First-principles data

Task: estimate the MACE-MPA-0+D3(BJ) (machine-learned potential) result for Sr4MgZnAs4 (Cm).
Answer: mean atomic volume 26.9 Å³ per atom

Q: What does r2SCAN+D3(BJ) give for a 2D form of monoclinic PtTa2S6 (C2/m, #12) (1 layer)?
A: The average distance from each atom to its closest neighbor is 2.399 Å, the thickness t measured between outermost atomic centres is 3.629 Å, the unit-cell edge length a is 3.275 Å and the lattice constant b is 18.16 Å.